crystal & system & method & remark & result \\
\hline
Sb in place of one Mo atom 1.5 Å below the Si-terminated Mo3Si(110) surface & Sb relaxes off the site & RPBE on rescaled rev-vdW-DF2 geometries & the same calculation in rev-vdW-DF2 missed its lab check on pure metals & formation energy of substitutional Sb at the Mo site relative to SbH3(g) − 3/2 H2(g) and Mo(s) -0.03 eV; segregation energy relative to the equivalent site 4.1 Å below the surface (negative if this site is favored) -2.04 eV \\
substitutional B at the Si site 4.4 Å below the Co/Si-terminated CoSi(100) surface & - & BEEF-vdW on rescaled rev-vdW-DF2 geometries & the same calculation in rev-vdW-DF2 missed its lab check on pure metals; the clean slab may be magnetic & formation energy of substitutional B at the Si site relative to BH3(g) − 3/2 H2(g) and Si(s) 0.65 eV \\